[PBEsol] TiCrCoNiSb2 in #160, 2 + 2 superlattice: density of electronic states g(E) within roughly 0.4 eV on either side of the Fermi level = 0.522 states/eV per atom, spin polarization near the Fermi level = 84.86 %, largest local spin magnetic moment μ_spin = 3.150 μ_B
[PBEsol] GeNbCSn in #156: density of electronic states g(E) within roughly 0.4 eV on either side of the Fermi level = 0.662 states/eV per atom
[r2SCAN] MoWGe2Si2 in #38, 1 + 1 superlattice: density of electronic states g(E) within roughly 0.4 eV on either side of the Fermi level = 0.138 states/eV per atom
[PBE] GaInNAs in #156: density of electronic states g(E) within roughly 0.4 eV on either side of the Fermi level = 0.291 states/eV per atom